Calculated properties

| Crystal | Space group | System | Method | Remark | Result |
|---|---|---|---|---|---|
| CsSnSe₃ | P1̄ | - | TM | - | calculated direct gap E_g,dir 1.569 eV |
| Ba₂Y₂Bi₂S | I4/mmm | - | HSE06 hybrid DFT | - | calculated electronic band gap 0.00 eV |
| VWGe₄ | C2/m | (110) face, thickness t = 6.1 Å | DFT-LDA | doubtful: it includes the strain energy of another functional's geometry | surface formation energy 1.92 J m-2 |
| Pt3Zn2 | - | (0001) film, about 11 Å thick ({111} on the underlying cubic axes), with Ir for the outermost Pt | sX-LDA | - | DOS near E_F (about ±0.2 eV) 0.389 states/eV per atom |
| Sr4Ga3Ge | Pmm2 | La substituting for Sr (next to 5 Ga and 2 Ge), 1 in 16 | PET-OMAD-S (machine-learned potential) | - | energy of substitution -0.42 eV |
| Nb2Te | C2/m | - | GGA-PBEsol | - | DOS near E_F (about ±0.4 eV) 0.620 states/eV per atom |
| Pd₈Cd₅Au₃Bi₂ | Cm | - | r2SCAN meta-GGA | - | volume 17.9 Å³ per atom |
| Ba₆Cu₃Al₂Ga₁₉ | C2 | intermediate defect pair | HSE06 hybrid DFT | - | DOS near E_F (about ±0.4 eV) 0.288 states/eV per atom |